Within CCSD(T)//ωB97X-D3(BJ), the gas-phase ion-pair formation e⁻ + SiMe2(CF3) → SiMe2⁺ + CF3⁻ + e⁻ (remark: not checked against measurements) is found to have a thermochemical threshold energy at 0 K of 8.77 eV.

The ligand transfer O* + PCl3 → O-PCl2* + Cl*, which hands Cl to a top Mo atom (originally bonded to 6 O) on bare α-MoO3(010) (1.29 nm² cell) was studied in r2SCAN+rVV10 (remark: an electron probably moves on adsorption; the adsorbed molecule has all but reacted; the slab may be too thin; the surface has already gained unpaired spins), where its zero-point correction to the adsorption energy before reaction equals 0.05 eV.

Within r2SCAN+rVV10, a freestanding (111)-oriented nonpolar Pbcn HfO2 thin film with a thickness of 5 cation layers (4 adsorbed H2O per face per 48 Å² surface unit cell, indices based on a 4.9 × 5.7 × 5.2 Å unit cell) (remark: not checked against measurements; some molecules are loosely bound and turn easily; sensitive to the arrangement of H) is found to have a mean bond length of O bound to 2 cations (at the face with the lower vacuum level) of 2.00 Å, a mean Bader charge of O bound to 2 cations (at the face with the lower vacuum level) of -1.29 e, a mean bond length of O bound to 3 cations (at the face with the lower vacuum level) of 2.10 Å, a mean Bader charge of O bound to 3 cations (at the face with the lower vacuum level) of -1.34 e, a mean bond length of OH bound to 1 cation (at the face with the lower vacuum level) of 2.05 Å and a mean Bader charge of OH bound to 1 cation (at the face with the lower vacuum level) of -0.68 e.

The etch step (*Si)2SiF2 + H2O(g) → (*Si)SiF2(OH) + *SiH (H2O breaking the Si-Si back bond; once the site has reacted with 1 F2) on F-terminated Si(111) (one F per surface Si atom) (1.15 nm² surface cell) was studied in r2SCAN+rVV10 (remark: this method missed its lab check on barriers; a higher saddle may lie on the way; an adsorbed atom starts beneath the surface; other bonds change too; the saddle covers only a later part of the step; the saddle covers only part of the step), where its reverse barrier equals 1.47 eV.

Within r2SCAN+rVV10, polar orthorhombic (Pca21) Hf0.5Zr0.5O2 with Yb on 12.5% of the cation sites and compensating vacancies on 3.12% of the O sites (0 GPa, one Hf14Zr14Yb4O62 quasirandom supercell, spatially uniform +P to −P switching, cross-plane oxygen motion through Pbcm) (remark: 4f levels left out) is found to have a volume per cation site (at the transition state) of 33.55 Å³ and a calculated band gap (at the transition state) of 3.7 eV.

a parallel bilayer of SnSe2 on ZrSe2 in AbC BcA stacking (sites lettered from the bottom, anions in capitals, strained to a common lattice) was studied in rev-vdW-DF2 (remark: not checked against measurements), where its electrostatic potential step (vacuum above minus below) equals -99.9 mV, its interlayer shear mode of rigid layers equals 11.5 cm-1 and its interlayer breathing mode of rigid layers equals 29.1 cm-1.

In-doped wurtzite GaN with In on 8.33% of cation sites ((0001) film, -3% biaxial strain, one Ga44In4N48 SQS) was studied in r2SCAN+rVV10 (remark: not checked against measurements), where its longitudinal sound speed along c at open circuit equals 8.31 km/s.

the aqueous conversion of [In(C6H15NO3)(H2O)3]³⁺ (capped octahedral, singlet, ligand bound by 3 alcohol OH and 1 amine N, protonated at coordinated alcohol O ×3) to [In(C6H15NO3)(H2O)5]³⁺ (octahedral, singlet, ligand bound by 1 alcohol O, protonated at alcohol O ×2 and amine N) (balanced by liquid water; ligand, in any protonation state: triethanolamine) was studied in ωB97M-V/SMD//B3LYP-D4 with no outer waters (remark: not checked against measurements), where its standard Gibbs energy change at 25 °C equals 23.5 kJ/mol.